DFT results

Within r2SCAN, of the electrons alone, at long wavelengths, orthorhombic titania [Cmmm, No. 65] is found to have a real part of the refractive index of 2.353 and a birefringence δ of 0.450. Measurements on TiO2 (anatase, I41/amd) find a refractive index of 2.5 (rounded value). Measurements on TiO2 (rutile, P42/mnm) find a size of the birefringence of 0.287 (mean value).
Within r2SCAN, of the electrons alone, at long wavelengths, tetragonal In2GaAlP4 [I-4, No. 82] is found to have a real part of the refractive index of 2.992 and a birefringence δ of 0.030.
rhombohedral scandium sesquiselenide [R-3, No. 148] was studied in r2SCAN, of the electrons alone, at long wavelengths, where its real part of the refractive index equals 2.883 and its birefringence δ equals 0.111.
trigonal BaBe2(PO4)2 [P-3, No. 147] was studied in r2SCAN, of the electrons alone, at long wavelengths, where its real part of the refractive index equals 1.596 and its birefringence δ equals 0.013. Experimentally, BaBe2(PO4)2 (minjiangite, P6/mmm) has a refractive index of 1.587 (single crystal, at 589 nm, in the basal plane).
rhombohedral nitrate of soda [R3m, No. 160] was studied in r2SCAN, of the electrons alone, where its real part of the refractive index equals 1.507 and its birefringence δ equals 0.235. Measurements on NaNO3 (nitratine, R-3c) find a refractive index of 1.5 (at 589 nm, mean refractive index). Measurements on NaNO3 (nitratite, R-3c) find a size of the birefringence of 0.248 (at 589 nm).
tetragonal lithium rhenate(VII) [I4_1/a, No. 88] was studied in r2SCAN, of the electrons alone, where its real part of the refractive index equals 1.741 and its birefringence δ equals 0.056.
Within r2SCAN, of the electrons alone, at long wavelengths, HoAl3(BO3)4 [R32] is found to have a real part of the refractive index of 1.754 and a birefringence δ of 0.073.
Within r2SCAN, of the electrons alone, at long wavelengths, orthorhombic CaPb2Br6 [Immm, No. 71] is found to have a real part of the refractive index of 2.126 and a birefringence δ of 0.005.